First-principles data

DFT (r2SCAN) run on type-B NiSi₂(111)/Si(111) interface with Al substituted for Si, 0.49·10¹⁴ at./cm² (remark: an idealized interface; this method failed its lab check) finished: impurity energy at the interface relative to the Si interior = -1.56 eV, dopant energy at the interface relative to that in bulk NiSi₂ = 0.44 eV
hybrid DFT (HSE06) run on N in place of Si at the interface of NiSi2(110) on Si(110), 1.59×10¹⁴ per cm² (remark: another sort of site lies lower; a lone dopant may differ; an idealized interface; the same calculation in r2SCAN failed its lab check) finished: dopant energy at the interface relative to that in bulk NiSi₂ = -1.26 eV
DFT (r2SCAN) run on interfacial Ge occupying the Ga site at the Pt(001)/GaAs(001) contact, 1.56·10¹⁴ at./cm² (remark: the reference site may not be converged; an idealized interface; this method failed its lab check on Si and Ge) finished: dopant energy at the interface relative to that in bulk GaAs = -1.22 eV
DFT (r2SCAN) run on MoSi₂(001)/Si(110) contact with Sn dopant atoms on interfacial Si sites, 0.8·10¹⁴ at./cm² (remark: the contact is strongly strained; an idealized interface; this method failed its lab check) finished: impurity energy at the interface relative to the Si interior = -0.59 eV, dopant energy at the interface relative to that in bulk MoSi₂ = -1.82 eV